Simulation summary

Formula & System & Theory & Remark & Result \\
\hline
dissociation of Ni(CH$_3$N(CH$_2$)CH$_2$CH$_2$N(CH$_3$)CH$_3$)* into Ni* and CH$_3$N(CH$_2$)CH$_2$CH$_2$N(CH$_3$)CH$_3$* on Al-terminated NiAl(100) & - & rev-vdW-DF2 & this method missed its lab check; the barrier may be far too high, as the top wasn't joined to the reactant; no saddle, as the path falls straight to the products & energy of the proposed path's top above the adsorbed reactant 0.72 eV \\
reaction Al(CH3O)* → Al* + CH3O* on Al-terminated D023-ZrAl3(110) & - & rev-vdW-DF2 & this method missed its lab check; the barrier may be far too high, as the top wasn't joined to the reactant; no saddle, as the path falls straight to the products & energy of the proposed path's top above the adsorbed reactant 0.26 eV \\
decomposition of SiCl$_2$N(CH$_3$)$_2$* into SiClN(CH$_3$)$_2$* and Cl* over the Mo/Si-terminated (110) facet of MoSi$_2$ in its tetragonal phase & - & RPBE//rev-vdW-DF2 & no saddle was found on the path & energy of the proposed path's top above the adsorbed reactant 0.04 eV \\
SiH$_2$Cl$_2$* dissociation to SiH$_2$Cl* + Cl* at the (100) surface of rhodium & - & rev-vdW-DF2 & this method missed its lab check; it probably has a faster way to split; no saddle was found on the path; a reactant or product has no intact minimum; further bonds break past the saddle & energy of the proposed path's top above the adsorbed reactant 0.00 eV; energy of the proposed path's top relative to the gas-phase reactant -0.65 eV \\
the reaction Cu(cyclo[CCHCHCHCH])(P(CH3)3)* → Cu(P(CH3)3)* + cyclo[CCHCHCHCH]* on Al-terminated θ-CuAl2(001) & - & rev-vdW-DF2 & this method missed its lab check; no saddle, as the path falls straight to the products & energy of the proposed path's top above the adsorbed reactant 0.04 eV \\
loss of one Cl atom from adsorbed IrCl(CO)$_3$ to the Ir(111) surface, leaving Ir(CO)$_3$* and Cl*, at a CH$_3$ precoverage of 5.8 per nm² & A = 1.03 nm² & r2SCAN+rVV10//rev-vdW-DF2 & the same calculation in rev-vdW-DF2 missed its lab check on clean surfaces' barriers; an adsorbed state may be short-lived; no saddle, as the path falls straight to the products & energy of the proposed path's top above the adsorbed reactant 0.17 eV \\